PBEsol gives the neutral v$_\text{Ga}$ defect in InGa$_2$N$_3$ (I$\bar{4}$m2) (30-atom cell) a mean radial shift ⟨Δr⟩ of the defect's first neighbours (negative if inward) of 0.273 Å and a largest atomic shift in the host crystal of 0.292 Å.
LDA predicts that the neutral v$_\text{Sb}$ defect (next to 3 Al and 1 Ga) in GaAlSb$_2$ (R3m) (28-atom cell) has a mean radial shift ⟨Δr⟩ of the defect's first neighbours (negative if inward) of -0.463 Å and a largest atomic shift in the host crystal of 0.503 Å.
LDA predicts that a neutral O vacancy in cubic BaTiO3 (Pm-3m) (40-atom cell) has a mean radial shift ⟨Δr⟩ of the defect's first neighbours (negative if inward) of 0.117 Å and a largest atomic shift in the host crystal of 0.117 Å.
PBEsol predicts that the neutral v$_\text{Ba}$ defect (site 1 of 2) in 4H-BaMnO$_3$ (P6$_3$/mmc) (40-atom cell) (remark: not the ground state) has a mean radial shift ⟨Δr⟩ of the defect's first neighbours (negative if inward) of 0.011 Å and a largest atomic shift in the host crystal of 0.090 Å.
PBE+D3(BJ) gives the neutral v$_\text{Se}$ defect (next to 3 Tl) in TlGaSSe (P3m1) (32-atom cell) a mean radial shift ⟨Δr⟩ of the defect's first neighbours (negative if inward) of -0.143 Å and a largest atomic shift in the host crystal of 1.008 Å.
PBE+D3(BJ) gives a neutral Te vacancy in WSTe (P-6m2) (24-atom cell) a mean radial shift ⟨Δr⟩ of the defect's first neighbours (negative if inward) of -0.145 Å and a largest atomic shift in the host crystal of 0.194 Å.
PBE predicts that the neutral v$_\text{Ge}$ defect in GeSiO$_4$ (Cmmm) (24-atom cell) has a mean radial shift ⟨Δr⟩ of the defect's first neighbours (negative if inward) of 0.080 Å and a largest atomic shift in the host crystal of 0.139 Å.
r²SCAN predicts that the neutral v$_\text{Bi}$ defect (site 1 of 3) in PtBi$_2$ (P31m) (27-atom cell) has a mean radial shift ⟨Δr⟩ of the defect's first neighbours (negative if inward) of -0.088 Å and a largest atomic shift in the host crystal of 0.135 Å.
PBEsol predicts that the neutral v$_\text{Li}$ defect in NaLiCl$_2$ (P4/mmm) (32-atom cell) has a mean radial shift ⟨Δr⟩ of the defect's first neighbours (negative if inward) of 0.218 Å and a largest atomic shift in the host crystal of 0.267 Å.
PBEsol gives the neutral v$_\text{Zr}$ defect (site 1 of 2) in Zr$_3$GeO$_8$ (Cmmm) (24-atom cell) a mean radial shift ⟨Δr⟩ of the defect's first neighbours (negative if inward) of 0.204 Å and a largest atomic shift in the host crystal of 0.561 Å.
PBE predicts that the neutral v$_\text{N}$ defect in TaMoN (P4/nmm) (24-atom cell) has a mean radial shift ⟨Δr⟩ of the defect's first neighbours (negative if inward) of -0.022 Å and a largest atomic shift in the host crystal of 0.121 Å.
PBE+D3(BJ) gives the neutral Sb$_\text{Se}$ defect (next to 3 Bi and 3 Sb) in BiSb$_3$Se$_3$Te$_3$ (Cm) (30-atom cell) a mean radial shift ⟨Δr⟩ of the defect's first neighbours (negative if inward) of 0.027 Å and a largest atomic shift in the host crystal of 0.119 Å.
PBEsol predicts that the neutral v$_\text{Pd}$ defect in LiPd (P$\bar{6}$m2) (36-atom cell) has a mean radial shift ⟨Δr⟩ of the defect's first neighbours (negative if inward) of -0.025 Å and a largest atomic shift in the host crystal of 0.064 Å.
r²SCAN predicts that a neutral P-on-Ga antisite (next to 4 As) in In3Ga2P2As3 (R3m) (30-atom cell) has a mean radial shift ⟨Δr⟩ of the defect's first neighbours (negative if inward) of 0.038 Å and a largest atomic shift in the host crystal of 0.090 Å.
PBE+D3(BJ) predicts that the neutral v$_\text{O}$ defect in MgPbO$_2$ (P4mm) (32-atom cell) has a mean radial shift ⟨Δr⟩ of the defect's first neighbours (negative if inward) of 0.178 Å and a largest atomic shift in the host crystal of 0.178 Å.
PBE gives the neutral Sc$_\text{Cr}$ defect in ScCrO$_3$ (R3c) (40-atom cell) a mean radial shift ⟨Δr⟩ of the defect's first neighbours (negative if inward) of 0.066 Å and a largest atomic shift in the host crystal of 0.083 Å.